DFT results

1. AlAsGaSb (No. 160), ε_biax = +1.6% in the (0001) plane: DFT (PBE) theoretical energy band gap 0.00 eV
2. ordered Ga0.5Al0.5Sb (No. 156), ε_biax = -1.5% in the (11-20) plane: PET-OMat-S (machine-learned potential) (remark: without LO-TO splitting) highest optical phonon frequency at Γ 313 1/cm
3. BiFeO3 (No. 161), ε_biax = -1% in the (0001) plane: revTPSS (remark: not the ground state) magnetization M 0.66 μ_B/atom [lab value: BiFeO3 (perovskite): saturation moment per atom 0.01 μB (in a saturating field, 5 K, weak ferromagnetism of canted antiferromagnet, epitaxial film, SQUID magnetometry)]
4. CoGeNiSi (No. 6), ε_[100] = -0.8%, uniaxial: r2SCAN meta-GGA density of states within about 0.2 eV of the Fermi energy 0.317 states/eV per atom
5. C2SiTi (No. 186): DFT (PBEsol) heat of formation -0.09 eV/atom
6. MnNiO6Ti2 (No. 146): DFT (PBEsol) (remark: not the ground state) cell volume per atom 10.2 A^3/atom
7. Bi5SbSe2Te7 (P3m1), -0.5% biaxial strain in the (0001) plane: PET-OMat-S+D3(BJ) (machine-learned potential) cell volume per atom 32.1 A^3/atom
8. Ca2CrO4 (No. 139), +3% biaxial strain in (001), no Poisson relaxation: DFT (PBE) density of states within about 0.2 eV of the Fermi energy 0.464 states/eV per atom, spin polarization near the Fermi level 99.54 %, maximum local spin moment 1.845 μ_B, energy difference ΔE with respect to the unstrained lattice 20.65 meV per atom, mean in-plane stress σ∥ (positive = tensile) 8.703 GPa
9. Co6CuRhTa4 (No. 8), at 4.5 GPa: SevenNet-l3i5 (machine-learned potential) cell volume per atom 13.0 A^3/atom
10. IInNaP (No. 160): DFT (PBEsol) cell volume per atom 26.9 A^3/atom
11. cubic perovskite CsI3Sn, ε_biax = -2.4% in the (111) plane: r2SCAN meta-GGA theoretical energy band gap 0.18 eV
12. Cd2MgO4Zn (No. 156), ε_biax = -4.5% in the (0001) plane: HSEsol theoretical energy band gap 1.14 eV
13. AsNb2O10Sb (No. 6): PET-OMAD-S (machine-learned potential) cell volume per atom 13.2 A^3/atom
14. 2H-AlCuO2 (No. 194), -3.6% biaxial strain in (0001), no Poisson relaxation: DFT (PBE) lowest zone-center optical phonon frequency (negative if imaginary) 71.96 1/cm
15. ordered SnS0.2Se0.8 (No. 166): PET-OMat-S (machine-learned potential) B0 49 GPa
16. ordered CdS0.8Se0.2 (No. 160), ε_biax = +0.8% in the (10-10) plane: Stillinger-Weber (force field) energy difference ΔE with respect to the unstrained lattice 1.279 meV per atom, mean in-plane stress σ∥ (positive = tensile) 0.995 GPa
17. 2H-AlP, ε_[11-20] = +3%, uniaxial: DFT (PBEsol) theoretical minimum direct energy gap 2.021 eV [lab value: unstrained AlP (cubic, F-43m): smallest direct gap 3.6 eV (4.2 K, at Γ point)]
18. YHf2V (Pmm2): PET-OMat-S (machine-learned potential) (remark: without LO-TO splitting) highest optical phonon frequency at Γ 160 1/cm
19. Ag2CaGeO4 (No. 121): DFT-LDA me* 0.22 m0
20. In3AlGa2N6 (P31m): vdW-DF-cx me* 0.10 m0
21. ordered Cd0.875Hg0.125Se (No. 156): r2SCAN meta-GGA D_calc 5.788 g/cm³, average nearest-neighbor distance ⟨dNN⟩ 2.660 Å, length of lattice vector a 4.348 Å, c-axis length 28.37 Å, Hg-site bond length averaged over the 4 nearest neighbours 2.675 Å
22. Hf4O16Si2SnTi (No. 115): PET-OMat-S (machine-learned potential) cell volume per atom 11.9 A^3/atom
23. ordered InP0.8As0.2 (No. 82), at 4 GPa: HSE06@PBE theoretical minimum direct energy gap 1.250 eV
24. CdSnO2 (P4mm): HSEsol theoretical minimum direct energy gap 1.596 eV
25. Cd2MgO4Sn (No. 156): AM05 density of states within about 0.2 eV of the Fermi energy 0.083 states/eV per atom
26. In4S2SeTe, two-dimensional (2D) nanosheet: r2SCAN meta-GGA length of lattice vector a 4.040 Å, b-axis lattice constant 6.952 Å, average nearest-neighbor distance ⟨dNN⟩ 2.589 Å, vertical height h between the lowest and highest atoms 5.601 Å, shortest bond length from Te to its first coordination sphere 2.810 Å, maximum distance from Te to its first-shell neighbors 2.821 Å
27. 21R-CSi (No. 160), ε_biax = +1.6% in the (0001) plane: DFT (PBEsol) harmonic mean of the directional hole effective masses 0.503 m0, energy difference ΔE with respect to the unstrained lattice 9.424 meV per atom, mean in-plane stress σ∥ (positive = tensile) 8.912 GPa [lab value: CSi (6H, P63mc): hole mass 1 m_e (p-type, Hall measurements)]
28. C2HfSi (No. 6): PET-OMat-S (machine-learned potential) (remark: without LO-TO splitting) highest optical phonon frequency at Γ 844 1/cm
29. Cl4Sn (No. 13): PBE+D3(BJ) (remark: doubtful) average nearest-neighbor distance ⟨dNN⟩ 2.414 Å, length of lattice vector a 6.350 Å
30. F6HgLiMn (No. 15): PBE+U magnetization M 0.44 μ_B/atom
31. Cd2MgO6Sn3 (No. 99), at 3 GPa: rev-vdW-DF2 cell volume per atom 15.3 A^3/atom
32. ordered Si0.5Ge0.5 (No. 156): GFN1-xTB (tight binding) cell volume per atom 23.2 A^3/atom